{"compound": "Si", "system": "vacancy–Ga defect pair (v_Si–Ga_Si), charge 0, spin 1/2, about Cs symmetry, nucleus: Si with 4 Si at 2.35 to 2.37 Å, 5.95 Å from the atom with the most spin, mean of 2 alike", "method": "HSE", "remark": "the isotropic part lacks core polarization", "principal ²⁹Si hyperfine value (smallest in size) [MHz]": -12.4, "principal ²⁹Si hyperfine value (middle in size) [MHz]": -12.8, "principal ²⁹Si hyperfine value (largest in size) [MHz]": -22.1}
{"compound": "beta-Si3N4", "space_group": "No. 176", "system": "vacancy–C defect pair (v_N–C_Si), charge 0, spin 1/2, on the N site with 3 Si at a mean 1.73 Å, about Cs symmetry, nucleus: Si with 3 N at 1.75 to 1.77 Å, 3.28 Å from the atom with the most spin", "method": "HSE", "remark": "the isotropic part lacks core polarization", "principal ²⁹Si hyperfine value (smallest in size) [MHz]": -8.31, "principal ²⁹Si hyperfine value (middle in size) [MHz]": -8.42, "principal ²⁹Si hyperfine value (largest in size) [MHz]": -12.5}
{"compound": "alpha-quartz SiO2", "space_group": "P3221", "system": "Ir on Si's site, charge +2, spin 1/2, about C2 symmetry, nucleus: Si with 4 O at 1.58 to 1.74 Å, 3.23 Å from the atom with the most spin, mean of 2 alike", "method": "HSE", "remark": "the isotropic part lacks core polarization", "principal ²⁹Si hyperfine value (smallest in size) [MHz]": 0.80, "principal ²⁹Si hyperfine value (middle in size) [MHz]": 2.03, "principal ²⁹Si hyperfine value (largest in size) [MHz]": 2.16}
{"compound": "4H-SiC", "space_group": "P63mc", "system": "interstitial Co, 4H polytype, charge +1, spin 1, about C3v symmetry, nucleus: Si with 4 C at 1.86 to 1.93 Å and 1 Co at 2.52 Å, 2.52 Å from the atom with the most spin, mean of 3 alike", "method": "HSE", "remark": "the isotropic part lacks core polarization", "principal ²⁹Si hyperfine value (smallest in size) [MHz]": -5.52, "principal ²⁹Si hyperfine value (middle in size) [MHz]": -6.56, "principal ²⁹Si hyperfine value (largest in size) [MHz]": -8.63}